DFT results

ordered Hf0.5Ti0.5SiO4 (space group Immm, No. 71); RPBE; heat of formation -2.7 eV atom⁻¹
Sc2PbSnO6 (scandium lead tin oxide) (space group R3, No. 146); MACE-MPA-0 (machine-learned potential); heat of formation -2.6 eV atom⁻¹
TiRuFe2O6 (titanium ruthenium iron oxide) (space group R3, No. 146); DFT-PBEsol; heat of formation -1.8 eV atom⁻¹
BiSbSe3 (space group Immm); DFT-r2SCAN; heat of formation -0.1 eV atom⁻¹
ScCl2 (scandium chloride) (space group Fm-3m, No. 225); DFT-r2SCAN; heat of formation -1.9 eV atom⁻¹
TiMoS2Se2 (space group P3m1); PET-OMAD-S (machine-learned potential) (remark: doubtful: it includes the strain energy of another functional's geometry); heat of formation -1.0 eV atom⁻¹
Ge2BiSbTe5 (space group R3m, No. 160); DFT (LDA); heat of formation -0.1 eV atom⁻¹
LiNbO3-type LiTaO3; DFT (LDA); heat of formation -3.2 eV atom⁻¹ [measured: formation enthalpy -1419.2 kJ/mol (hexagonal, 298 K)]
trirutile Ta2CrO6 (space group P4_2/mnm, No. 136); PBE+U; heat of formation -3.0 eV atom⁻¹
ZnSnS2 (space group P4mm); rev-vdW-DF2; heat of formation -0.4 eV atom⁻¹
Ni3Sb (space group Pm-3m); DFT-r2SCAN; heat of formation -0.1 eV atom⁻¹ [measured: Ni3Sb (δ, Pmmn): formation enthalpy -75.3 kJ/mol]
MoGeSi (space group I4mm, No. 107); DFT-PBE (remark: doubtful: it includes the strain energy of another functional's geometry); heat of formation -0.3 eV atom⁻¹
Ta2VSi6 (tantalum vanadium silicide) (space group C222, No. 21); DFT-PBEsol; heat of formation -0.6 eV atom⁻¹
CuGaF2Cl2 (space group P4mm, No. 99); DFT (LDA); heat of formation -1.5 eV atom⁻¹
InGaAl2N4 (space group P3m1); revPBE; heat of formation -0.5 eV atom⁻¹
Sr2CrSnO6 (strontium chromium tin oxide) (space group Fm-3m, No. 225); r2SCAN+rVV10 (remark: doubtful: it includes the strain energy of another functional's geometry); heat of formation -2.6 eV atom⁻¹